Simulation summary

| Crystal | Symmetry | Theory | Remark | ΔH_f [eV atom⁻¹] |
|---|---|---|---|---|
| HfSi3C2Ge2 | P-4m2 | DFT (PBEsol) | - | 0.04 |
| Cd8SeS3Te4 | C2 | hybrid DFT (HSE06) | doubtful: it includes the strain energy of another functional's geometry | -0.65 |